Simulation summary

With r²SCAN, we obtain for a Zn atom (neighbours O at 1.87, 1.94, 1.95 and 2.06 Å; nearest metal Ga at 2.87 Å; 3.35 Å from the defect) at interstitial H (charge 0; as H on metal; nearest metals Zn at 1.8 Å, Zn at 1.8 Å, Zn at 2.5 Å, Zn at 2.6 Å and Ga at 2.8 Å) in low-density amorphous structure of InGaZnO4 at 5.53 grams per cubic centimetre (remark: a learned potential made the glass; the structure isn't a minimum in HSE06; this form is never the stable one in HSE06) a site-projected s spin magnetisation (PAW sphere) of -0.001 electrons, a np↑ − np↓ within the atomic PAW sphere of 0.000 electrons and a local d spin magnetization in the PAW sphere of 0.009 electrons.

With r2SCAN-D4//ωB97X-D3(BJ), we obtain for the gas-phase dissociative electron attachment e⁻ + CH2=C=O → CHCO + H⁻ (parent molecule: ketene) (remark: not checked against measurements) a thermodynamic threshold energy at 0 K of 3.62 eV.

With r²SCAN, we obtain for Ir_i in amorphous TiB2 (relaxation started from the biggest holes in the network, averaged over sites) (remark: not checked against measurements; a learned potential made the glass; the glass settled further at some sites) a formation energy in the Ir-rich limit (bulk Ir reference) of -1.08 eV.

Calculations on subsurface interstitial O under the Al-terminated γ-TiAl(110) surface (indices of the four-atom cell, 1.5 O atoms/nm², most stable site 2.15 to 5 Å deep) with rev-vdW-DF2 yield a greatest distance moved by a host atom of 0.21 Å and a host deformation energy of 0.40 eV.

Calculations on cleavage of the H2NO–H bond in gas-phase NH2OH (parent molecule: hydroxylamine) with PBE0-D3(BJ)//ωB97X-D3(BJ) (remark: not checked against measurements) yield a BDE at 0 K of 2.95 eV.

With RPBE//rev-vdW-DF2, we obtain for (CH3)3CN adsorbed on the Si-terminated Mo3Si(110) surface (remark: the same calculation in rev-vdW-DF2 missed its lab check) a formation energy taking CH4(g), NH3(g) and H2(g) as reference states of 3.60 eV.

With rev-vdW-DF2, we obtain for the band of the symmetric Si-H stretch of SiH3 bonded to Ge (2 modes per cell) at the reacting site after the step Si2H6(g) → SiH3* + SiH3* (at the two atoms of one dimer (bare Ge and bare Ge)) on otherwise hydrogen-saturated 2×1 silicon (001) surface (lateral cell size 2.4 nm²) (remark: the product may have lower forms) an average length of the bonds undergoing the stretching vibration of 1.496 Å.

With PBE0-D3(BJ)//ωB97X-D3(BJ), we obtain for the gas-phase ion-pair formation e⁻ + CuCp(CNMe) → CuCp⁺ + CNMe⁻ (as loosely held pieces) + e⁻ (CNMe: methyl isocyanide) (remark: not checked against measurements) a thermodynamic threshold energy at 0 K of 10.02 eV.